| formula | symmetry | functional | TCR at 300 K [% per K] | volume resistivity at 77 K [μΩ cm] | ρ_wire (8 nm, 300 K, best of three axes) [μΩ cm] | electronic mean free path λ at T = 300 K weighted by contribution to the current [nm] | Drude momentum relaxation time at 300 K [fs] | electronic thermal conductivity from the Wiedemann–Franz law at 300 K [W/mK] |
|---|---|---|---|---|---|---|---|---|
| tetragonal In-Bi compound In5Bi3 | #140 | PBEsol+SOC | 0.34 | 39 | 160 | 2.0 | 3.7 | 4.5 |
| monoclinic nickel platinum silicide Ni3PtSi4 | #11 | r²SCAN | 0.38 | 2.2 | 22 | 9.4 | 14 | 44 |
| monoclinic Sc3Se2S2 | #12 | r²SCAN | 0.38 | 3.8 | 45 | 8.8 | 15 | 22 |
| orthorhombic calcium nickel silicide CaNiSi2 | #63 | r²SCAN | 0.38 | 2.5 | 26 | 7.4 | 10 | 39 |
| Mo2GaC MAX phase | #194 | r²SCAN | 0.39 | 4.4 | 33 | 3.2 | 5.6 | 23 |